Computed values

orthorhombic La$_{7}$P$_{5}$S (space group Cmcm)
functional: r2SCAN+rVV10
E$_{f}$: -1.7 eV atom⁻¹

VNi3Pt3 (space group P63/m)
functional: r2SCAN + spin-orbit coupling
magnetic anisotropy constant K: -0.50 MJ/m³
MCA energy: -0.071 meV per magnetic atom

monoclinic cadmium beryllium telluride (CdBeTe$_{2}$) (space group Cm)
functional: r2SCAN + spin-orbit coupling
thermoelectric power of the undoped crystal along its lowest-resistivity direction at 900 K: 251 μV K⁻¹
thermopower S at 900 K (undoped, direction of third-highest electrical conductivity): 266 μV K⁻¹

K2Cr2UTe6 (space group C2/m)
functional: r2SCAN+rVV10
average Bader charge of K: 0.79 e
average Bader charge of Cr: 1.04 e
average Bader charge of U: 1.76 e
average Bader charge of Te: -0.91 e

orthorhombic scandium iron carbide (Sc$_{3}$FeC$_{3}$) (space group Cmcm)
functional: r2SCAN + spin-orbit coupling
magnetic anisotropy constant K: 0.023 MJ/m³
MCA energy: 0.013 meV per magnetic atom

orthorhombic Hf-V-Ga compound HfVGa (space group Imma)
functional: r2SCAN + spin-orbit coupling
magnetic anisotropy constant K: 0.99 MJ/m³
MCA energy: 0.31 meV per magnetic atom

monoclinic gallium metaphosphate (space group P2$_{1}$/c), at 600 K
functional: r2SCAN
median phonon mean free path for heat conduction: 4.3 nm
median relaxation time τ of the heat carriers: 1.9 ps

tetragonal strontium nickel nitride (SrNiN) (space group P4$_{2}$/mmc)
functional: r2SCAN
cohesive energy per atom: 4.39 eV atom⁻¹
electronic density of states at the Fermi level N(E$_{F}$): 0.17 per eV per atom
bare linear specific-heat coefficient γ$_{b}$: 1.17 mJ/(mol K²)
ρ: 5.34 g cm⁻³